Within r²SCAN on HSE06 geometries, B on Al's site next to interstitial N in wurtzite AlN [P63mc] (charge 0, spin 1/2, about Cs symmetry, nucleus: N with 1 B at 1.64 Å and 3 Al at 1.91 to 1.95 Å, 2.59 Å from the atom with the most spin, mean of 2 alike) is found to have a quadrupole coupling eQVzz/h of ¹⁴N of 1.48 MHz and a net spin on the atom (in its Voronoi cell) of 0.027 electrons.

Within RPBE//rev-vdW-DF2, the surface reaction Si3H8(a) → SiH3SiHSiH3(a) + H(a) on the Si termination of TiSi(210) (unit cell axes b < c < a) (remark: not checked against measurements; an adsorbate has partly split) is found to have a reaction energy (each species adsorbed separately) of -0.31 eV.

a substrate-free HfO2 film with a thickness of 6 cation layers, cut parallel to the (001) plane of the polar Pca21 crystal (polar axis along c, 1 × (O → 2 F) per face per 26 Å² cell, face polarity as cut) was studied in r²SCAN on r²SCAN+rVV10 geometries (remark: not checked against measurements; the film left that phase as it relaxed, and what it became depends on the search), where its excess energy per surface area (mean of both faces, relative to the crystal and free HF and H2O at 0 K) equals -0.180 J/m², its energy relative to the bulk monoclinic (P21/c) phase and free HF and H2O at 0 K equals 12.6 meV per cation and its vacuum level at the polarization's positive face minus that at its negative face equals 0.00 eV.

Within RPBE, Mn substitution for Mo at the (114)[1-10] symmetric tilt GB in C11b-type MoSi2 (solute coverage of one atom per 0.81 nm²) (remark: not checked against measurements; the fracture surfaces are metastable) is found to have a Rice-Wang change in the work of separation per solute atom (negative if embrittling) (solute at its most stable site on either fracture surface) of -0.74 eV.

An ordered monolayer of the carboxylic acid C19H38O2 (R-COOH → RCOO* + H*, R = octadecyl, H* on a surface anion) on pristine (110) surface of rutile TiO2 (molecules packed at 2.61 per nm², 1 to a cell) was studied in rev-vdW-DF2 (remark: this kind of calculation missed its lab check; sensitive to the slab's thickness), where its monolayer thickness (from the uncoated surface's top atom to the molecules', not counting H) equals 12.8 Å.

The band of the C-H stretch of CH3 bonded to C (the higher in wavenumber of 2 such; 2 modes per cell) at the reacting site after the step SiH3(NiPr2) → SiH3* + NiPr2* on uncovered (0001) face of ruthenium (cell covering 1.0 square nanometres) was studied in r²SCAN+rVV10 (remark: such values missed their lab check in r2SCAN+rVV10; the product may have lower forms), where its harmonic wavenumber (intensity-weighted mean) equals 3043 cm-1, its anharmonic wavenumber (Morse estimate) equals 2913 cm-1 and its harmonic wavenumber with D in place of H equals 2229 cm-1.

Within BEEF-vdW on rev-vdW-DF2 geometries, an ordered monolayer of the thiol C6H5F9S (R-SH → RS* + H*, R = 1H,1H,2H,2H-perfluorohexyl, H* on a surface anion) on adsorbate-free GaN(10-10) (remark: this kind of calculation missed its lab check) is found to have a packing density with the lowest energy per molecule (out of 2.03, 2.43 and 3.04) of 3.04 molecules/nm².

Within r²SCAN+rVV10, the reaction Ni(OCH3)2* → Ni vacancy + Ni(OCH3)2(g) at a top Ni atom (originally bonded to 5 F) on (110) surface of NiF2 (simulation cell with a 1.20 nm² cross-section parallel to the surface) (remark: not checked against measurements) is found to have a desorption energy of the etch product of 5.82 eV.